Calculated properties

1. Ta2Zr2In2AlGa [No. 99], superlattice with 3/3 periodicity: HSE06 formation energy from the elements -0.3 eV/atom
2. TiRh2 [C2/m]: r²SCAN DOS near E_F (about ±0.4 eV) 0.706 states/eV per atom
3. MgZrCo2Ni2 [No. 44], superlattice with 1/1 periodicity: r²SCAN (remark: doubtful) formation energy from the elements -0.2 eV/atom
4. Ti4WRu3 [No. 123]: PBEsol volume per atom 14 Å^3/atom
5. La4MgAgPb2 [No. 123], superlattice with 1/1 periodicity: OFR2 calculated E_g 0.0 eV
6. FeMoCoPt [No. 129], superlattice with 1/1 periodicity: PET-OMat-S (machine-learned potential) formation energy from the elements -0.1 eV/atom
7. FeNiPd3Au [Pmma], 2 + 2 superlattice: PBEsol magnetization M 0.8 Bohr magnetons per atom
8. Sr2LiCuP2 [Pmm2], 2 + 2 superlattice: HSE12 volume per atom 22 Å^3/atom
9. CdI2-type SiS2: SCAN calculated E_g 1.8 eV
10. Ti2Co4IrPt [No. 123], superlattice with 1/1 periodicity: WC DOS near E_F (about ±0.4 eV) 1.076 states/eV per atom
11. Zr4CuP [P4/mcc]: r²SCAN volume per atom 19 Å^3/atom
12. Mg2SnGeO6 [No. 12], superlattice with 1/1 periodicity: revM11 median energy of optical excitations 18.39 eV
13. WSTe, sheet, two layers, parallel, S over W: r²SCAN+D3(BJ) (remark: doubtful) conduction band minimum below the vacuum level 3.1 eV
14. CaMgLa2Ga8 [No. 115], superlattice with 2/2 periodicity: r²SCAN+SOC volume per atom 21 Å^3/atom
15. Ti2Co3Ir3 [No. 166], superlattice with 1/1 periodicity: r²SCAN (remark: doubtful: a missing or small moment may come from starting with too little spin, or none) volume per atom 13 Å^3/atom
16. Pt2Ge2TeSe [No. 4], superlattice with 4/4 periodicity: GLLB-SC calculated E_g 0.4 eV
17. LaPdAlGa [No. 12], superlattice with 2/2 periodicity: r²SCAN calculated E_g 0.0 eV
18. RuPSe [No. 14]: PBEsol m_e* 1.31 mₑ
19. KBaSb [No. 194]: HSEsol incompressibility 26 GPa
20. Y2RuZnB [No. 123]: PBEsol+DMFT maximum dynamically screened moment of a d shell in the paramagnetic state 0.080 μ_B, largest instantaneous d-shell moment m_inst 1.476 μ_B, mass enhancement m*/m 1.040
21. AgGaSeS [Pmm2], 1 + 1 superlattice: SevenNet-0+D3(BJ) (machine-learned potential) formation energy from the elements -0.5 eV/atom
22. TiZnMg2 [No. 123]: r²SCAN DOS near E_F (about ±0.4 eV) 0.747 states/eV per atom
23. ordered Hf0.5Ti0.5Ag [No. 99], superlattice with 1/1 periodicity: LDA calculated E_g 0.0 eV
24. YInAl2 [P4/mmm]: r²SCAN (remark: doubtful: it includes the strain energy of another functional's geometry) formation energy from the elements -0.4 eV/atom